MgCd2ZnTe4 [No. 8] by PET-OMat-S (machine-learned potential) → formation energy per atom -0.56 eV atom⁻¹
Ga2AlInAs2Sb2 [Pm], 2 + 2 superlattice by PET-OMAD-S (machine-learned potential) → formation energy per atom -0.20 eV atom⁻¹
ZnFeCo2 [P4/mmm] by SevenNet-0 (machine-learned potential) → formation energy per atom -0.04 eV atom⁻¹
Sc2TaNbO8 [No. 51], superlattice with 2/2 periodicity by SevenNet-0 (machine-learned potential) → formation energy per atom -3.10 eV atom⁻¹
AlCdC2Ni6 [No. 123], superlattice with 1/1 periodicity by GGA-PBEsol → formation energy per atom -0.17 eV atom⁻¹
Na2O [Fm-3m] by GGA-PBEsol → formation energy per atom -1.22 eV atom⁻¹; vs experiment: formation enthalpy = -99.4 kcal/mol, or -1.44 eV/atom (anti-fluorite, 298 K)
NiAuZn2 [No. 123] by GGA-PBEsol (remark: doubtful: it includes the strain energy of another functional's geometry) → formation energy per atom -0.21 eV atom⁻¹
antiperovskite CdCNi3 by GGA-PBEsol → formation energy per atom -0.04 eV atom⁻¹
Bi3N4, ultrathin sheet by PBE+D3(BJ) → formation energy per atom 1.04 eV atom⁻¹
GaAl2PAs2 [No. 44] by PBE+D3 (remark: doubtful: it includes the strain energy of another functional's geometry) → formation energy per atom -0.47 eV atom⁻¹
Ti2CoRuPt2Cu2 [No. 47], superlattice with 2/2 periodicity by GGA-PBEsol → formation energy per atom -0.50 eV atom⁻¹
Li2Mg2BiAs [No. 25], superlattice with 3/3 periodicity by GGA-PBEsol → formation energy per atom -0.52 eV atom⁻¹